Simulation summary

According to optB88-vdW, tetragonal SrIrGe₃ in I4mm (+1.5% [110] uniaxial strain) has a calculated energy gap of 0.0 eV.